First-principles data

According to HSE06 at r2SCAN's lattice, a Mg dopant on an Al site in corundum (Al₂O₃) (charge -1, C3 symmetry) has an average distance between the defect Mg atom and 3 neighboring O atoms of 1.947 Å.